Relaxed structures from a DFT study of Hf(CH3O)(MeCp)2 adsorbed on Hf/N-terminated HfN(100)

They can include metastable forms and reference structures, such as a clean host or a free molecule. Learned potentials proposed many of the starting structures, and made any amorphous part.

A slab (C13H17Hf61N60O), relaxed in rev-vdW-DF2 with the first 60 atoms held:
152
Lattice="13.205 0 0 -6.2141 11.6514 0 0 0 27.5" pbc="T T F"
N 0.01 0 6
Hf 8.166 0.388 6
N 3.117 0.777 6
Hf 11.273 1.165 6
N 6.224 1.554 6
Hf 1.175 1.942 6
N 9.331 2.33 6
Hf 4.282 2.719 6
N -0.767 3.107 6
Hf 7.389 3.495 6
N 2.34 3.884 6
Hf 10.496 4.272 6
N 5.447 4.661 6
Hf 0.398 5.049 6
N 8.554 5.437 6
Hf 3.505 5.826 6
N -1.544 6.214 6
Hf 6.613 6.603 6
N 1.563 6.991 6
Hf -3.485 7.379 6
N 4.671 7.768 6
Hf -0.378 8.156 6
N 7.778 8.544 6
Hf 2.729 8.933 6
N -2.32 9.321 6
Hf 5.836 9.71 6
N 0.787 10.098 6
Hf -4.262 10.486 6
N 3.894 10.875 6
Hf -1.155 11.263 6
Hf 0.01 0 8.265
N 8.166 0.388 8.265
Hf 3.117 0.777 8.265
N 11.273 1.165 8.265
Hf 6.224 1.554 8.265
N 1.175 1.942 8.265
Hf 9.331 2.33 8.265
N 4.282 2.719 8.265
Hf -0.767 3.107 8.265
N 7.389 3.495 8.265
Hf 2.34 3.884 8.265
N 10.496 4.272 8.265
Hf 5.447 4.661 8.265
N 0.398 5.049 8.265
Hf 8.554 5.437 8.265
N 3.505 5.826 8.265
Hf -1.544 6.214 8.265
N 6.613 6.603 8.265
Hf 1.563 6.991 8.265
N -3.485 7.379 8.265
Hf 4.671 7.768 8.265
N -0.378 8.156 8.265
Hf 7.778 8.544 8.265
N 2.729 8.933 8.265
Hf -2.32 9.321 8.265
N 5.836 9.71 8.265
Hf 0.787 10.098 8.265
N -4.262 10.486 8.265
Hf 3.894 10.875 8.265
N -1.155 11.263 8.265
Hf 8.163 0.39 10.526
Hf 11.269 1.169 10.521
Hf 1.182 1.958 10.533
Hf 4.278 2.739 10.525
Hf 7.376 3.504 10.528
N 2.342 3.89 10.545
Hf 10.493 4.274 10.525
Hf 0.416 5.059 10.53
Hf 6.593 6.593 10.532
Hf -3.485 7.381 10.526
Hf -0.368 8.149 10.538
Hf 2.724 8.915 10.528
Hf 5.827 9.697 10.531
Hf -4.262 10.484 10.524
Hf -1.157 11.258 10.527
N 0.009 0.001 10.575
N 3.118 0.783 10.566
N 6.217 1.559 10.565
N 9.324 2.335 10.565
N -0.764 3.114 10.561
N 5.447 4.658 10.578
N 8.546 5.44 10.567
Hf 3.508 5.822 10.632
N -1.538 6.213 10.571
N 1.573 6.986 10.619
N 4.665 7.762 10.552
N 7.772 8.538 10.568
N -2.32 9.319 10.562
N 0.789 10.093 10.564
N 3.891 10.87 10.552
Hf 0.003 0.002 12.718
Hf 3.121 0.76 12.706
Hf 6.224 1.538 12.706
Hf 9.33 2.331 12.714
Hf -0.793 3.109 12.704
Hf 8.563 5.441 12.713
Hf -1.556 6.217 12.718
Hf 7.789 8.547 12.712
Hf -2.32 9.319 12.717
Hf 0.779 10.105 12.712
Hf 3.879 10.902 12.691
N 11.268 1.17 12.85
N 1.162 1.928 12.831
N 4.279 2.692 12.81
N 7.39 3.493 12.831
Hf 2.325 3.862 12.757
N 0.374 5.043 12.801
N 6.624 6.612 12.832
Hf 1.55 7.004 12.85
Hf 4.673 7.801 12.752
N 2.72 8.96 12.802
N 5.841 9.727 12.828
N 8.162 0.392 12.86
N 10.49 4.273 12.857
Hf 5.454 4.654 12.867
N -3.488 7.383 12.858
N -0.382 8.156 12.876
N -4.266 10.486 12.851
N -1.161 11.263 12.863
N 3.507 5.828 13
H 1.594 3.071 14.714
H 4.768 9.014 14.702
O 5.276 4.647 14.983
H 2.075 9.6 15.183
H 0.287 5.372 15.294
C 1.983 3.877 15.362
Hf 3.484 5.853 15.401
C 4.532 8.242 15.447
H 4.351 2.249 15.518
H 6.735 3.295 15.564
H 6.459 7.135 15.594
C 1.192 5.023 15.779
C 6.295 4.257 15.882
H 7.112 5.005 15.907
C 5.487 7.371 16.024
C 2.234 9.259 16.218
C 3.36 8.274 16.278
C 3.756 2.326 16.442
C 2.89 3.543 16.425
H 3.125 1.422 16.508
H 1.292 8.829 16.587
H 2.462 10.149 16.834
H 5.894 4.145 16.903
C 1.675 5.398 17.055
C 4.917 6.808 17.192
H 4.438 2.318 17.304
C 2.719 4.494 17.441
C 3.632 7.411 17.367
H 1.265 6.199 17.661
H 5.411 6.14 17.891
H 2.996 7.288 18.238
H 3.285 4.528 18.371

A slab (C13H17Hf61N60O), relaxed in rev-vdW-DF2 with the first 60 atoms held:
152
Lattice="13.205 0 0 -6.2141 11.6514 0 0 0 27.5" pbc="T T F"
N 0.01 0 6
Hf 8.166 0.388 6
N 3.117 0.777 6
Hf 11.273 1.165 6
N 6.224 1.554 6
Hf 1.175 1.942 6
N 9.331 2.33 6
Hf 4.282 2.719 6
N -0.767 3.107 6
Hf 7.389 3.495 6
N 2.34 3.884 6
Hf 10.496 4.272 6
N 5.447 4.661 6
Hf 0.398 5.049 6
N 8.554 5.437 6
Hf 3.505 5.826 6
N -1.544 6.214 6
Hf 6.613 6.603 6
N 1.563 6.991 6
Hf -3.485 7.379 6
N 4.671 7.768 6
Hf -0.378 8.156 6
N 7.778 8.544 6
Hf 2.729 8.933 6
N -2.32 9.321 6
Hf 5.836 9.71 6
N 0.787 10.098 6
Hf -4.262 10.486 6
N 3.894 10.875 6
Hf -1.155 11.263 6
Hf 0.01 0 8.265
N 8.166 0.388 8.265
Hf 3.117 0.777 8.265
N 11.273 1.165 8.265
Hf 6.224 1.554 8.265
N 1.175 1.942 8.265
Hf 9.331 2.33 8.265
N 4.282 2.719 8.265
Hf -0.767 3.107 8.265
N 7.389 3.495 8.265
Hf 2.34 3.884 8.265
N 10.496 4.272 8.265
Hf 5.447 4.661 8.265
N 0.398 5.049 8.265
Hf 8.554 5.437 8.265
N 3.505 5.826 8.265
Hf -1.544 6.214 8.265
N 6.613 6.603 8.265
Hf 1.563 6.991 8.265
N -3.485 7.379 8.265
Hf 4.671 7.768 8.265
N -0.378 8.156 8.265
Hf 7.778 8.544 8.265
N 2.729 8.933 8.265
Hf -2.32 9.321 8.265
N 5.836 9.71 8.265
Hf 0.787 10.098 8.265
N -4.262 10.486 8.265
Hf 3.894 10.875 8.265
N -1.155 11.263 8.265
Hf 8.17 0.387 10.525
Hf 11.281 1.179 10.533
Hf 1.167 1.963 10.527
Hf 4.272 2.727 10.534
Hf 7.393 3.494 10.524
N 2.338 3.89 10.547
Hf 10.516 4.276 10.526
Hf 3.489 5.826 10.531
Hf 6.611 6.608 10.524
Hf -3.472 7.371 10.537
Hf -0.37 8.138 10.527
Hf 2.723 8.92 10.539
Hf 5.833 9.711 10.524
Hf -4.267 10.488 10.523
Hf -1.15 11.265 10.524
N 0.009 0.008 10.561
N 3.114 0.781 10.559
N 6.223 1.557 10.569
N 9.338 2.335 10.564
N -0.765 3.112 10.582
N 5.445 4.666 10.56
Hf 0.397 5.05 10.624
N 8.56 5.436 10.567
N -1.538 6.213 10.551
N 1.557 6.98 10.619
N 4.666 7.765 10.57
N 7.782 8.544 10.57
N -2.314 9.32 10.561
N 0.787 10.091 10.565
N 3.896 10.878 10.57
Hf 3.12 0.764 12.698
Hf 6.228 1.556 12.72
Hf 9.319 2.33 12.71
Hf 5.465 4.671 12.702
Hf 8.54 5.434 12.709
Hf 4.684 7.777 12.72
Hf 7.778 8.548 12.721
Hf -2.321 9.341 12.7
Hf 0.791 10.117 12.713
Hf 3.892 10.872 12.718
Hf -6.199 11.639 12.704
N 11.271 1.162 12.839
N 1.184 1.925 12.813
N 4.3 2.712 12.827
Hf 2.368 3.866 12.754
N 10.474 4.27 12.82
N 3.529 5.832 12.815
Hf -1.573 6.227 12.769
Hf 1.583 7.014 12.848
N -3.499 7.395 12.834
N -0.384 8.18 12.783
N 8.169 0.391 12.857
Hf -0.775 3.094 12.869
N 7.39 3.498 12.856
N 6.615 6.606 12.855
N 2.732 8.941 12.873
N 5.837 9.712 12.856
N -4.261 10.49 12.859
N -1.152 11.266 12.856
N 0.407 5.053 12.993
H 3.408 3.43 14.702
H -2.433 6.808 14.749
O -0.717 3.289 14.982
H -0.192 8.314 15.136
H 1.069 1.441 15.284
C 2.682 3.909 15.38
Hf 0.405 5.144 15.38
C -1.553 6.513 15.351
H 3.508 6.003 15.515
H 11.799 1.465 15.691
C -0.472 7.431 15.698
H 10.633 2.813 15.8
C 11.705 2.546 15.895
C 2.845 5.243 15.914
H 2.591 1.11 16.142
C 1.642 1.673 16.196
C 1.918 3.136 16.301
C -1.76 5.666 16.507
H -2.541 4.915 16.595
H -1.183 2.747 16.933
C -0.058 7.1 17.009
H 1.085 1.304 17.068
C 2.139 5.274 17.14
C 1.529 3.988 17.351
C -0.874 6.049 17.525
H 0.72 7.621 17.561
H 2.147 6.092 17.85
H 0.961 3.679 18.224
C -0.855 5.528 18.926
H -1.242 4.5 18.984
H 0.153 5.547 19.365
H -1.496 6.158 19.564

A slab (C13H17Hf61N60O), relaxed in rev-vdW-DF2 with the first 60 atoms held:
152
Lattice="13.205 0 0 -6.2141 11.6514 0 0 0 27.5" pbc="T T F"
N 0.01 0 6
Hf 8.166 0.388 6
N 3.117 0.777 6
Hf 11.273 1.165 6
N 6.224 1.554 6
Hf 1.175 1.942 6
N 9.331 2.33 6
Hf 4.282 2.719 6
N -0.767 3.107 6
Hf 7.389 3.495 6
N 2.34 3.884 6
Hf 10.496 4.272 6
N 5.447 4.661 6
Hf 0.398 5.049 6
N 8.554 5.437 6
Hf 3.505 5.826 6
N -1.544 6.214 6
Hf 6.613 6.603 6
N 1.563 6.991 6
Hf -3.485 7.379 6
N 4.671 7.768 6
Hf -0.378 8.156 6
N 7.778 8.544 6
Hf 2.729 8.933 6
N -2.32 9.321 6
Hf 5.836 9.71 6
N 0.787 10.098 6
Hf -4.262 10.486 6
N 3.894 10.875 6
Hf -1.155 11.263 6
Hf 0.01 0 8.265
N 8.166 0.388 8.265
Hf 3.117 0.777 8.265
N 11.273 1.165 8.265
Hf 6.224 1.554 8.265
N 1.175 1.942 8.265
Hf 9.331 2.33 8.265
N 4.282 2.719 8.265
Hf -0.767 3.107 8.265
N 7.389 3.495 8.265
Hf 2.34 3.884 8.265
N 10.496 4.272 8.265
Hf 5.447 4.661 8.265
N 0.398 5.049 8.265
Hf 8.554 5.437 8.265
N 3.505 5.826 8.265
Hf -1.544 6.214 8.265
N 6.613 6.603 8.265
Hf 1.563 6.991 8.265
N -3.485 7.379 8.265
Hf 4.671 7.768 8.265
N -0.378 8.156 8.265
Hf 7.778 8.544 8.265
N 2.729 8.933 8.265
Hf -2.32 9.321 8.265
N 5.836 9.71 8.265
Hf 0.787 10.098 8.265
N -4.262 10.486 8.265
Hf 3.894 10.875 8.265
N -1.155 11.263 8.265
Hf 8.172 0.369 10.526
Hf 11.264 1.151 10.533
Hf 1.173 1.944 10.524
Hf 4.276 2.717 10.524
Hf 7.392 3.493 10.525
Hf 10.499 4.269 10.524
Hf 0.407 5.06 10.539
Hf 3.498 5.84 10.532
Hf 6.6 6.608 10.534
Hf -3.485 7.374 10.523
N 4.664 7.767 10.55
Hf -0.358 8.158 10.525
Hf 5.813 9.706 10.527
Hf -4.266 10.49 10.523
Hf -1.142 11.256 10.538
N 3.119 0.774 10.57
N 6.228 1.55 10.568
N 9.33 2.322 10.564
N -0.768 3.103 10.569
N 2.34 3.889 10.571
N 5.442 4.66 10.561
N 8.551 5.437 10.569
N -1.537 6.218 10.564
N 1.57 7.002 10.616
N 7.772 8.546 10.559
Hf 2.727 8.933 10.626
N -2.316 9.317 10.561
N 0.791 10.094 10.557
N 3.89 10.871 10.58
N -6.212 11.649 10.56
Hf 0.023 0.002 12.704
Hf 3.115 0.775 12.721
Hf 6.22 1.568 12.71
Hf 9.325 2.341 12.71
Hf -0.766 3.111 12.718
Hf 2.339 3.867 12.722
Hf 5.447 4.642 12.703
Hf 8.555 5.433 12.719
Hf -1.559 6.201 12.71
Hf 7.791 8.548 12.698
Hf -2.337 9.313 12.7
N 8.157 0.41 12.819
N 11.275 1.168 12.839
N 3.511 5.802 12.817
N 6.628 6.59 12.826
Hf 1.551 6.959 12.847
Hf 4.7 7.751 12.758
N -0.402 8.15 12.77
N 5.856 9.71 12.813
Hf 0.762 10.122 12.779
N -1.175 11.267 12.837
N 1.173 1.94 12.855
N 4.28 2.715 12.856
N 7.388 3.494 12.856
N 10.495 4.269 12.857
N 0.392 5.041 12.873
N -3.486 7.375 12.856
N -4.265 10.484 12.859
Hf 3.902 10.887 12.867
N 2.727 8.923 12.989
H 5.617 7.083 14.716
H -0.105 10.646 14.808
H -0.483 7.958 15.046
O 3.74 10.748 14.976
H 6.21 10.102 15.285
C 4.846 7.485 15.395
Hf 2.641 8.87 15.366
C 0.544 9.953 15.375
H 3.418 5.747 15.532
C 0.189 8.56 15.647
H 11.19 0.611 15.667
H 9.438 0.944 15.784
C 10.209 0.152 15.88
C 3.762 6.696 15.93
H 7.238 8.942 16.154
C 6.283 9.494 16.201
C 5.14 8.54 16.307
C 1.207 10.438 16.575
H 1.533 11.46 16.741
H 3.987 11.436 16.921
C 0.597 8.247 16.967
H 0.606 6.09 17.053
C 3.376 7.311 17.142
H 6.33 10.166 17.069
C 4.198 8.472 17.351
C 1.21 9.4 17.524
C 0.269 6.957 17.647
H -0.823 6.862 17.76
H 2.655 6.917 17.845
H 4.171 9.13 18.217
H 1.656 9.452 18.516
H 0.71 6.888 18.651

A slab (C13H17Hf61N60O), relaxed in rev-vdW-DF2 with the first 60 atoms held:
152
Lattice="13.205 0 0 -6.2141 11.6514 0 0 0 27.5" pbc="T T F"
N 0.01 0 6
Hf 8.166 0.388 6
N 3.117 0.777 6
Hf 11.273 1.165 6
N 6.224 1.554 6
Hf 1.175 1.942 6
N 9.331 2.33 6
Hf 4.282 2.719 6
N -0.767 3.107 6
Hf 7.389 3.495 6
N 2.34 3.884 6
Hf 10.496 4.272 6
N 5.447 4.661 6
Hf 0.398 5.049 6
N 8.554 5.437 6
Hf 3.505 5.826 6
N -1.544 6.214 6
Hf 6.613 6.603 6
N 1.563 6.991 6
Hf -3.485 7.379 6
N 4.671 7.768 6
Hf -0.378 8.156 6
N 7.778 8.544 6
Hf 2.729 8.933 6
N -2.32 9.321 6
Hf 5.836 9.71 6
N 0.787 10.098 6
Hf -4.262 10.486 6
N 3.894 10.875 6
Hf -1.155 11.263 6
Hf 0.01 0 8.265
N 8.166 0.388 8.265
Hf 3.117 0.777 8.265
N 11.273 1.165 8.265
Hf 6.224 1.554 8.265
N 1.175 1.942 8.265
Hf 9.331 2.33 8.265
N 4.282 2.719 8.265
Hf -0.767 3.107 8.265
N 7.389 3.495 8.265
Hf 2.34 3.884 8.265
N 10.496 4.272 8.265
Hf 5.447 4.661 8.265
N 0.398 5.049 8.265
Hf 8.554 5.437 8.265
N 3.505 5.826 8.265
Hf -1.544 6.214 8.265
N 6.613 6.603 8.265
Hf 1.563 6.991 8.265
N -3.485 7.379 8.265
Hf 4.671 7.768 8.265
N -0.378 8.156 8.265
Hf 7.778 8.544 8.265
N 2.729 8.933 8.265
Hf -2.32 9.321 8.265
N 5.836 9.71 8.265
Hf 0.787 10.098 8.265
N -4.262 10.486 8.265
Hf 3.894 10.875 8.265
N -1.155 11.263 8.265
Hf 8.166 0.389 10.529
Hf 11.274 1.166 10.531
Hf 1.18 1.94 10.53
Hf 4.291 2.735 10.534
Hf 7.39 3.526 10.541
Hf 10.481 4.281 10.532
Hf 0.4 5.049 10.532
Hf 3.522 5.821 10.535
Hf 6.624 6.582 10.544
Hf -3.499 7.362 10.535
Hf -0.379 8.156 10.529
N 7.775 8.537 10.549
Hf 2.726 8.932 10.531
Hf 5.839 9.703 10.535
Hf -4.264 10.481 10.535
Hf -1.157 11.262 10.527
N 3.123 0.781 10.57
N 6.227 1.563 10.563
N 9.327 2.335 10.554
N -0.77 3.11 10.571
N 2.345 3.886 10.568
N 5.45 4.663 10.593
N 8.551 5.437 10.595
N -1.547 6.213 10.582
N 1.568 6.988 10.571
N 4.675 7.763 10.555
N -2.325 9.313 10.57
N 0.785 10.099 10.566
N 3.896 10.873 10.565
N -6.204 11.649 10.57
Hf 0.013 -0.001 12.721
Hf 3.114 0.772 12.72
Hf 6.225 1.542 12.704
Hf 9.334 2.324 12.703
Hf -0.762 3.102 12.717
Hf 2.337 3.883 12.717
Hf -1.536 6.216 12.735
Hf 1.557 6.995 12.718
Hf 4.661 7.78 12.716
Hf 7.777 8.53 12.715
Hf -2.319 9.326 12.719
Hf 0.785 10.096 12.72
Hf 3.89 10.881 12.713
N 4.287 2.717 12.845
N 7.395 3.468 12.805
N 10.507 4.267 12.835
N 3.5 5.83 12.837
N 6.593 6.629 12.806
N -3.477 7.388 12.838
N 5.832 9.714 12.848
N 8.165 0.389 12.855
N 11.278 1.163 12.857
N 1.179 1.94 12.86
Hf 5.47 4.67 12.868
N 0.4 5.048 12.859
Hf 8.579 5.45 12.891
N -0.38 8.157 12.86
N 2.724 8.937 12.86
N -4.258 10.487 12.859
N -1.156 11.262 12.855
H 9.693 3.262 14.957
H 7.472 8.675 14.956
O 5.485 4.781 15.088
H 4.445 6.978 15.147
H 4.813 8.755 15.231
H 7.118 2.247 15.254
H 3.434 4.632 15.391
C 7.406 7.912 15.741
C 8.979 3.406 15.772
C 4.383 4.286 15.847
C 4.815 7.803 15.794
H 4.385 3.182 15.859
Hf 7.364 5.267 15.916
C 7.685 2.833 15.975
H -2.226 5.318 16.314
C 6.182 7.523 16.337
H -3.667 7.716 16.379
C 8.486 7.522 16.573
H 4.065 7.91 16.593
H 4.425 4.661 16.883
C 9.353 4.075 16.978
C 10.667 4.752 17.208
C 7.235 3.2 17.271
H -1.749 4.011 17.42
C 6.508 6.844 17.554
H 6.293 2.915 17.734
C 7.931 6.902 17.712
C 8.275 3.945 17.885
H -2.577 5.446 18.059
H 5.795 6.494 18.297
H 8.492 6.537 18.566
H 8.241 4.358 18.89
